Calculated properties

Task: estimate the r2SCAN+rVV10 with HSE06 band edges result for Pbam Bi2Al4O9(001) on I4mm Pb2ZrTiO6(110) [perovskite (100)] (remark: this method missed its lab check).
Answer: valence-band offset (film minus the substrate) -0.05 eV and conduction-band offset (film minus the substrate) 0.65 eV

Task: estimate the r2SCAN+rVV10 with HSE06 band edges result for a film of Bi2OS2(001) (P4/nmm) on CdF2(110) (Fm-3m).
Answer: valence-band offset (film minus the substrate) 3.41 eV and conduction-band offset (film minus the substrate) -1.15 eV